Simulation summary

| crystal | system | method | remark | result |
|---|---|---|---|---|
| *NH₂NH → *NHNH + *H over Mo(321) | - | RPBE//rev-vdW-DF2 | not checked against measurements | reaction energy (each species adsorbed separately) -0.65 eV |
| the reaction CH3C(CH)O* + O* → CH3C(C)O* + OH* on Ru(10-15) | - | r2SCAN+rVV10//rev-vdW-DF2 | not checked against measurements | reaction energy (each species adsorbed separately) -0.48 eV |
| loss of the cyclo-CCHCHCHCH ligand from Rh(cyclo-CCHCHCHCH)(C₂H₄)₂* to the Rh(211) surface, leaving Rh(C₂H₄)₂* | - | r2SCAN+rVV10//rev-vdW-DF2 | this method puts whole depositions too far uphill; a pose with a barely broken bond is lower; the slab's lower magnetic state isn't used | reaction energy (each species adsorbed separately) -0.22 eV |
| amorphous SiO2 with 4.1 OH per nm² | reaction O-H* + Si(nPr)(OMe)3 → O-Si(nPr)(OMe)2* + MeOH (Si(nPr)(OMe)3 = trimethoxy(propyl)silane), 1.45 nm² cell | r2SCAN+rVV10 | not checked against measurements; one patch of a glass that a learned potential made; the slab has a lower form | reaction energy (from the separated reactants to the adsorbed products) -1.30 eV; reaction energy (from the separated reactants to the separated products) -0.90 eV; desorption energy of the gaseous product 0.40 eV |
| clean (110) facet of W | reaction Hf(NMe2)4 → C8H23HfN4* + H* (by C-H scission; Hf(NMe2)4 = tetrakis(dimethylamido)hafnium) at a full inhibitor layer of isopropanol (bound by iPrOH → C3H7O* + ½ H2; 4.0 per nm²), 1.48 nm² supercell | optB88-vdW//r2SCAN+rVV10 | not checked against measurements; other bonds change too | reaction energy (from the separated reactants to the adsorbed products) -0.47 eV |